Calculations on the reaction Si-H* + Si2Cl6 → Si-Si(SiCl3)Cl2* + HCl (ligand exchange on a hydrogen-ended surface; SiCl3 = trichlorosilyl) on Si(110) with each surface Si atom capped by one hydrogen atom (periodic cell with a 1.25 nm² cross section) with transition-state theory on r2SCAN+rVV10 (remark: not checked against measurements) yield a log10 of the rate constant of crossing the barrier in s⁻¹ (from the adsorbed state, 300 °C) of -9.1 and a log10 of the rate constant of crossing the barrier in s⁻¹ (from the adsorbed state, 400 °C) of -5.9.

Calculations on a Hg-on-Si substitution (Hg_{Si}) in beta-Si₃N₄ (charge -1, spin 1/2, about Cs symmetry, nucleus: Si with 4 N at 1.68 to 1.74 Å, 1.68 Å from the atom with the most spin) with HSE06 hybrid DFT yield a net spin on the atom (in its Voronoi cell) of -0.001 electrons, a net s spin on the atom (in its PAW sphere) of -0.002 electrons, a net p spin on the atom (in its PAW sphere) of -0.003 electrons and a net d spin on the atom (in its PAW sphere) of 0.004 electrons.

Calculations on an O atom (bonded to 2 In and 1 Zn at 1.87 to 2.10 Å) in amorphous InGaZnO₄ generated with a cooling rate of 3 K/ps (quenched sample no. 6, free of defects) with LAK on r2SCAN geometries (remark: such values missed their lab check; a learned potential made the glass) yield a quadrupole coupling C_Q of ¹⁷O of 3.22 MHz.

With r2SCAN+rVV10 on rescaled r2SCAN geometries, we obtain for Ar at a vacancy trap on the W sublattice of WN (space group Pm-3m) (remark: not checked against measurements; the lowest interstitial has a host atom off its site, which may take a high barrier to reach; in the undisturbed crystal it would dissolve less, bind to vacancies much more strongly and perhaps move faster; the small cell strains the interstitial, raising its energy) a log10 of the vacancies per host atom needed to trap half of the Ar (100 °C) of -79.1, a log10 of the vacancies per host atom needed to trap half of the Ar (400 °C) of -43.9 and a log10 of the vacancies per host atom needed to trap half of the Ar (800 °C) of -27.6.

With r2SCAN+rVV10, we obtain for a surface Co atom (bonded to H and 9 Co; level with the adsorbate-free surface's top heavy atom; one of 2 alike) beside the adsorbed product of the step NMe2* → MeN=CH2* + H* (earlier: NMe2 is adsorbed alone) on adsorbate-free Co (0001) facet (coverage = 1.19/nm2) (remark: the product may have lower forms) a bond length Co-H of 1.73 Å, a shortest bond length Co-Co of 2.41 Å and a longest bond length Co-Co of 2.48 Å.

With r2SCAN meta-GGA, we obtain for crystalline InAs (F-43m) containing 6.25 Hg_In impurities per hundred In sites (1.1×10²¹ cm⁻³) (r2SCAN+rVV10 cell dimensions of the dopant-free crystal, periodic dopants in the neutral charge state, local point group -43m) (remark: not checked against measurements) a mean nearest-neighbor distance of Hg of 2.627 Å, a displacement of Hg from the lattice site of 0.00 Å and a mean nearest-neighbor distance of the replaced atom in the undoped host of 2.634 Å.

With LAK on r2SCAN geometries, we obtain for an In atom (neighbours O at 2.10, 2.19, 2.20, 2.21 and 2.28 Å; H at 2.01 Å; nearest metal Zn at 3.17 Å; 2.01 Å from the defect) at an O vacancy holding one H (charge 0; as H on metal; the missing O was bonded to 3 In and 1 Zn; nearest metals In at 2.0 Å, In at 2.1 Å, In at 2.4 Å, Zn at 2.5 Å and Zn at 3.5 Å) in amorphous In-Ga-Zn-O (In:Ga:Zn = 2:1:1) (remark: not checked against measurements; a learned potential made the glass; it may ionize in a larger cell; the isotropic part lacks core polarization; this form is never the stable one in HSE06) an isotropic ¹¹⁵In hyperfine coupling of 635 MHz, a principal ¹¹⁵In hyperfine value (smallest in size) of 608 MHz, a principal ¹¹⁵In hyperfine value (middle in size) of 611 MHz and a principal ¹¹⁵In hyperfine value (largest in size) of 686 MHz.

With DD-PBE0 on HSE06 geometries, we obtain for the Cu–S complex (Cuᵢ–S_{O}) in monoclinic HfO₂ (charge 0, spin 1/2, on the O site with 3 Hf at a mean 2.08 Å, about C1 symmetry, nucleus: O with 1 Cu at 1.98 Å and 3 Hf at 2.10 to 2.18 Å, 1.98 Å from the atom with the most spin) (remark: this charge is never the stable one) an isotropic ¹⁷O hyperfine coupling a of -26.3 MHz, an axial ¹⁷O hyperfine coupling b (A∥ = a + 2b) of -9.44 MHz, a quadrupole coupling eQVzz/h of ¹⁷O of -1.78 MHz and a net spin on the atom (in its Voronoi cell) of 0.059 electrons.

Calculations on the gas-phase ion-pair formation e⁻ + Co(acac)(CO) → Co(acac)⁻ + CO⁺ + e⁻ (acac: acetylacetonato) with ωB97M-V//ωB97X-D3(BJ) (remark: not checked against measurements) yield a thermochemical threshold energy at 0 K of 15.48 eV.

With RPBE on rescaled r2SCAN geometries, we obtain for a suspended 1.21 nm diameter [100]-oriented nanowire of NbP (space group I4₁md) (24 atoms per unit cell, composition Nb₁₂P₁₂, T = 300 K, transport along the wire axis) (remark: not checked against measurements; functionals differ widely on its moments; another spin state competes) a ballistic conductance of 5.35 G₀, a ballistic conductance per cross-sectional area of 0.356 ×10¹⁵ S/m², a ratio to the bulk's ballistic conductance per area of 5.74 and a ratio to the bulk's conductivity (at the same constant relaxation time) of 2.81.

Calculations on a Ta-on-Hf substitution (Ta_{Hf}) in HfZrO₄ (space group Pc) (polar orthorhombic phase, Hf and Zr in alternate (001) planes, charge -1, spin 1, about C1 symmetry, nucleus: O with 1 Hf at 2.02 Å, 1 Zr at 2.08 Å and 1 Ta at 2.17 Å, 2.17 Å from the atom with the most spin) with HSE06 hybrid DFT yield an isotropic ¹⁷O hyperfine coupling a of 0.98 MHz, an axial ¹⁷O hyperfine coupling b (A∥ = a + 2b) of 1.42 MHz, a quadrupole coupling eQVzz/h of ¹⁷O of 1.84 MHz, a field-gradient asymmetry η of 0.41, a net spin on the atom (in its Voronoi cell) of 0.068 electrons and a net p spin on the atom (in its PAW sphere) of 0.004 electrons.

With HSE06 on r2SCAN+rVV10 geometries, we obtain for vacancy-compensated C-doped HfO₂ in the antipolar Pbca phase (anion sites 1.56% C, O sites 1.56% vacant) (σ = 0, Hf₃₂CO₆₂ supercell) (remark: not checked against measurements) a highest filled level relative to the polar Pca21 phase's (aligned at the anions) of 0.15 eV and a lowest empty level relative to the polar Pca21 phase's (aligned at the anions) of -0.28 eV.

With HSE06 hybrid DFT, we obtain for N vacancy close to the Si(001)/Si₂N₂O interface (3-coordinated site (all Si) in amorphous Si₂N₂O, 3.3 Å away from interface 1) (remark: one site in one model; this method missed its lab check; includes rebonding) a mass-weighted displacement ΔQ between the charge states (+1/0) of 8.8 amu^½ Å.

Calculations on an H atom (neighbours Ga at 1.56 Å (which has 2 O); nearest O at 2.41 and 2.59 Å) at an O vacancy with one H 2.1 Å away (charge 0; as H on metal; the missing O was bonded to 3 Ga; the metals nearest to the vacant site are Ga at 1.1 Å, Ga at 1.8 Å, Ga at 3.0 Å, Ga at 3.5 Å and Ga at 3.7 Å) in a-Ga₂O₃ with HSE06 on r2SCAN geometries (remark: a learned potential made the glass; this form is never the stable one in HSE06) yield a net s spin on the atom (in its PAW sphere) of 0.077 electrons.

With r2SCAN+rVV10, we obtain for a surface F atom (bonded to Al; 0.1 Å below the adsorbate-free surface's top heavy atom; one of 6 alike) beside intact adsorbed SiMe3(NMe2) on F-covered AlN(0001) (3 F per 4 topmost Al) (coverage = 1.00/nm2) (remark: the slab has an unscreened polarization field; a bond of the surface opens) a bond length F-Al of 1.66 Å.

Calculations on a Sb atom (in Br2Sb; bonded to 2 Br, and to O of the surface) of the adsorbed product of the step O-H* + SbBr3 → O-SbBr2* + HBr on α-cristobalite SiO₂(101) surface with 4.9 single silanol groups per nm² (coverage = 0.61/nm2) with r2SCAN ΔSCF on r2SCAN+rVV10 geometries (remark: its lab check passed, but had no case like this; its calibration, in a metal, may not carry over; the product may have lower forms; less sure, as electrons probably drifted into a level that the hole pulls down) yield a core-level Sb 3d5/2 binding energy (from the vacuum level of the adsorbate-free surface, calibrated to one measured line) of 536.48 eV.

Calculations on vacancy-mediated Bi diffusion in Ta₂C (space group P-3m1) (Ta sublattice, paired with V_Ta, rich limits at the elemental references or the onset of spontaneous vacancy formation, other compounds not considered) with r2SCAN meta-GGA (remark: this method missed its lab check; diffusion in real samples may be far faster) yield an activation energy of diffusion with equilibrium vacancies (Ta-rich) of 8.20 eV and an activation energy of diffusion with equilibrium vacancies (C-rich) of 7.10 eV.

Calculations on one N2 molecule in a-SiOₓ (x = 1.5, Si₄₄O₆₆ model) (at one cell's bottleneck, in a ring of 6 Si and 6 O atoms, centred 2.18 Å from the nearest atom of the undisturbed glass, closest contact N to O 2.58 Å) with PBE0-D3(BJ) on r2SCAN+rVV10 geometries (remark: not checked against measurements; the glass is a bond-switching model) yield a barrier to permeation (highest point of the easiest path through the glass, relative to the free gas) of 1.04 eV and a barrier to diffusion (highest point of the easiest path through the glass, relative to the lowest site) of 1.26 eV.

With DFT-LDA, we obtain for a CuInP2S6-type monolayer of CuGaP2Se6 at the transition state of uniform reversal with its dipole opposite to the polar form's (dipole pointing up, out-of-plane field D/ε0, positive pointing up, clamped ions) (remark: not checked against measurements) an energy relative to its polar form at 2 V/nm of 41.94 meV per 10-atom cell.

Calculations on an O atom (bonded to 2 Si at 1.62 to 1.66 Å with an angle of 155°; 2.9 Å from the defect's centre; 0.4 Å into the amorphous SiO2 from the interface) at a Si dangling bond (backed by two O and one Si) with added NH2 (charge 0; 1.7 Å into the amorphous SiO2 from the interface) in a stack of SiO₂ on (110)-oriented Si with r2SCAN ΔSCF on HSE06 geometries (remark: atoms' shifts narrowly missed their lab check; one small model of the interface) yield a core-level O 1s binding-energy shift (relative to the mean line inside the amorphous SiO2 without the defect) of -0.73 eV.

With r2SCAN+rVV10, we obtain for one H2O molecule in La₂Hf₂O₇ (amorphous) (lowest-energy site in one cell, centered 2.39 Å from the nearest atom of the pristine glass, shortest contact H–O 1.41 Å) (remark: not checked against measurements; a learned potential made the glass; for the intact gas, which may also react with the glass; a lower site may be missing) a solution energy (from the free gas, negative if bound) of -0.57 eV and a zero-point correction to the solution energy of 0.09 eV.

With r2SCAN+rVV10, we obtain for the band of the C-O stretch of CO bonded to Ni (one mode per cell) at the reacting site after the step Ni(CO)4 → Ni(CO)3* + CO* on bare (111)-oriented Rh (lateral cell size 1.0 nm²) (remark: not checked against measurements; the product may have lower forms) an infrared intensity (per cell, field normal to the surface) of 480 km/mol.

Calculations on a Cl atom (bonded to W, and to 2 Cu of the surface; one of 2 alike) of intact adsorbed WCl5 on bare Cu(111) (coverage 1.14 per nm²) with r2SCAN ΔSCF on r2SCAN+rVV10 geometries (remark: its lab check passed, but had no case like this; may be in another magnetic state) yield a core-level Cl 2p3/2 binding energy (from the Fermi level, calibrated to one measured line) of 197.83 eV.

With r2SCAN meta-GGA, we obtain for P substituted for Cu at the metastable coincidence heterointerface between Al-terminated (001)-oriented θ-CuAl₂ and Ta-terminated (0001)-oriented WC-prototype TaN (solute replacing the most open Cu atom, one per 1.08 nm², 3:15 surface-cell coincidence, 15° rotation, strain on TaN 0.1% and -3.7%) (remark: not checked against measurements; an idealized interface, with no sites tried inside the TaN; the clean interface may be only metastable) a segregation energy from a substitutional site in bulk CuAl2 (negative if bound) of -1.71 eV.